DFT results

ordered In0.25Ga0.5Al0.25Sb in #160 by DFT-r2SCAN → mean atomic volume 31 A^3/atom
LuRuIrGa2 in #119 by PET-OMat-S (machine-learned potential) → incompressibility 130 GPa
Ca2CdO3 in #71 by DFT-r2SCAN → static dielectric constant 15
WTiS2Se2 in #187 by BEEF-vdW → DOS near EF (about ±0.2 eV) 0.156 states/eV per atom
Ge11C in #156 by MACE-MPA-0 (machine-learned potential) → mean atomic volume 22 A^3/atom
ordered In0.5Al2.5N2As in #146, +2.4% biaxial strain in the (0001) plane, other dimensions held by DFT-r2SCAN → static dielectric constant 13
CuIn2PSe2 in I-4m2, at 8 GPa by WC → softest optical mode frequency at q = 0 (negative if unstable) 10.75 1/cm
lead dioxide (PbO2) in #12, +3% uniaxial strain along [010], other dimensions held by rev-vdW-DF2 → DOS near EF (about ±0.2 eV) 0.181 states/eV per atom
ScAuSe2 in #160 by HLE17 → electron effective mass m* 0.64 m_e
ZrZnAg in #129 by MACE-MPA-0 (machine-learned potential) → E_f -0.1 eV atom⁻¹
ordered VMoS0.5Se3.5 in #156 by DFT-r2SCAN → DOS near EF (about ±0.4 eV) 0.147 states/eV per atom, spin polarization near the Fermi level -27.93 %, maximum atom-resolved spin moment 1.116 μ_B
ordered Mg0.75Zn0.25O in #12, -0.75% biaxial strain in the (100) plane by DFT-HSE06 → computed minimum direct band gap 5.699 eV
ordered HfSn0.5Si0.5O4 in #35 by DFT-HSE06 → computed bandgap energy 4.7 eV
AgInGeSe4 in #82, +1% uniaxial strain along [001] by DD-r2SCANH → computed minimum direct band gap 2.123 eV
TlSbF4 in #5, -2% biaxial strain in the (001) plane by DFT-r2SCAN (remark: without LO-TO splitting) → ω_max(Γ) 507 1/cm
Zr2CO in #166 by SevenNet-0 (machine-learned potential) → incompressibility 197 GPa
ZrAuZn4 in P6/mmm by HSE12s+SOC → DOS near EF (about ±0.2 eV) 0.365 states/eV per atom
SnTiSiGeO7 in #1 by DFT-HSE06 → E_f -2.3 eV atom⁻¹
SrAgIn in #44 by r2SCAN+rVV10 → mean atomic volume 27 A^3/atom
BaCdSn in #44 by DFT-PBEsol → longitudinal sound velocity vl (polycrystalline) 3.230 km s⁻¹, speed of sound (shear waves, polycrystal) 1.909 km s⁻¹, θD^el 201.4 K
Cs2ThBr5I in #107, +1.6% uniaxial strain along [100], other dimensions held by DFT-PBEsol → elastic strain energy 0.499 meV atom⁻¹, uniaxial stress (tension positive) 0.239 GPa
alpha-NaFeO2 in R-3m by PBEsol+DMFT (remark: not the ground state) → maximum dynamically screened moment of a d shell in the paramagnetic state 4.730 μ_B, maximum equal-time d-shell moment 4.755 μ_B
Mg2AgAlTe4 in I-42m by DFT-PBEsol (remark: without LO-TO splitting) → ω_max(Γ) 304 1/cm
TiSTe in #166 by r2SCAN+D3(BJ) → softest optical mode frequency at q = 0 (negative if unstable) 24.46 1/cm
gadolinium pyrosilicate (Gd2Si2O7) in #12, at 5 GPa by DD-r2SCANH → maximum atom-resolved spin moment 6.946 μ_B
CdY3N in Pm-3m by DFT-PBEsol → mean atomic volume 22 A^3/atom
In4Co in #139 by DFT-r2SCAN → softest optical mode frequency at q = 0 (negative if unstable) 27.16 1/cm
AuMnO2 in #12 by DFT-HSE06 (remark: not the ground state) → magnetization M 1.0 Bohr magnetons per atom
half-Heusler NbRuSb in F-43m, -3.6% biaxial strain in the (001) plane by DFT-r2SCAN → mean atomic volume 19 A^3/atom
ordered Cs0.5Rb0.5BiS2 in #5 by DFT-HSE06 → mean atomic volume 37 A^3/atom
ordered In0.25Ga0.5Al0.25P in #156 by DFT-HSE06 → mean atomic volume 22 A^3/atom
Si3Ge2Sn in #119, -2.4% uniaxial strain along [001] by DFT-HSE06 → computed minimum direct band gap 0.700 eV, elastic strain energy 4.386 meV atom⁻¹, uniaxial stress (tension positive) -2.478 GPa